Simulation summary

compound	symmetry	functional	result
Y3NTe3	P21/c	r2SCAN+rVV10	K0 55 GPa
Ag7Pd	Fm-3m	DFT-r2SCAN	magnetization M 0.00 μB per atom